* non-crystalline In–Ga–Zn oxide with [In]:[Ga]:[Zn] = 2:1:3, Zn atom (bonded to 4 O; 2.80 Å from the defect) at an O vacancy (charge +2; the missing O was bonded to 2 In and 1 Zn; nearest metals In at 2.3 Å, In at 2.5 Å, Zn at 2.8 Å, Ga at 2.9 Å and Ga at 3.0 Å): DFT-r2SCAN (remark: such values missed their lab check; a learned potential made the glass; the sign means little, as η is near 1) quadrupole coupling C_Q of ⁶⁷Zn 35.8 MHz, field-gradient asymmetry η 0.99
* a-GaZnO (Ga:Zn = 1:2), Zn atom (neighbours O at 1.97, 2.02, 2.13 and 2.24 Å; H at 1.64 Å; nearest metal Zn at 2.57 Å; 1.64 Å from the defect) at interstitial H (charge -1; as H on metal; nearest metals Zn at 1.6 Å, Zn at 1.7 Å, Zn at 2.3 Å, Zn at 2.5 Å and Ga at 2.9 Å): HSE06 on r²SCAN geometries (remark: such values missed their lab check; a learned potential made the glass; usually not the lowest form at this charge) quadrupole coupling C_Q of ⁶⁷Zn -14.8 MHz, field-gradient asymmetry η 0.39
* a-InZnO (In:Zn = 1:5), Zn atom (bonded to 4 O; 3.71 Å from the defect) at an O vacancy (charge +2; the missing O was bonded to 1 In and 3 Zn; nearest metals Zn at 2.2 Å, In at 2.3 Å, Zn at 2.3 Å, Zn at 2.5 Å and Zn at 3.3 Å): HSE06 on r²SCAN geometries (remark: such values missed their lab check; a learned potential made the glass) quadrupole coupling C_Q of ⁶⁷Zn 11.2 MHz
* non-crystalline In–Ga–Zn oxide with [In]:[Ga]:[Zn] = 1:3:6, Zn atom (bonded to 4 O at 1.87 to 2.06 Å), defect-free, quenched sample 7: r²SCAN with semicore states (remark: such values missed their lab check; a learned potential made the glass) quadrupole coupling C_Q of ⁶⁷Zn 27.9 MHz
* a-GaZnO (Ga:Zn = 1:5), Zn atom (bonded to 4 O at 1.92 to 2.08 Å) (the lower in coupling of 2 such), defect-free, quenched sample 4: r²SCAN with semicore states (remark: such values missed their lab check; a learned potential made the glass) quadrupole coupling C_Q of ⁶⁷Zn -23.4 MHz
* a-InZnO (In:Zn = 1:2), Zn atom (bonded to 5 O; 3.70 Å from the defect) at an O vacancy (charge +2; the missing O was bonded to 3 In and 1 Zn; nearest metals In at 2.2 Å, Zn at 2.2 Å, In at 2.5 Å, In at 2.5 Å and Zn at 3.2 Å): DFT-r2SCAN (remark: such values missed their lab check; a learned potential made the glass; includes a lasting rearrangement of the glass) quadrupole coupling C_Q of ⁶⁷Zn 27.0 MHz, field-gradient asymmetry η 0.30
* non-crystalline In–Ga–Zn oxide with [In]:[Ga]:[Zn] = 10:1:1, Zn atom (bonded to 4 O; 2.83 Å from the defect) at an O vacancy with one H 2.7 Å away (charge -1; as H on metal; the missing O was bonded to 3 In; the metals nearest to the vacant site are Ga at 1.6 Å, In at 2.1 Å, In at 2.1 Å, In at 2.2 Å and In at 3.9 Å): LAK on r²SCAN geometries (remark: such values missed their lab check; a learned potential made the glass; it may ionize in a larger cell; metals trap two of the electrons, and in HSE06 such forms are almost never as stable as charge +1) quadrupole coupling C_Q of ⁶⁷Zn 23.1 MHz
* amorphous Ga-Zn oxide (Ga:Zn = 1:1), Zn atom (bonded to 5 O at 1.93 to 2.28 Å), defect-free, quenched sample 5: r²SCAN with semicore states (remark: such values missed their lab check; a learned potential made the glass) quadrupole coupling C_Q of ⁶⁷Zn 20.8 MHz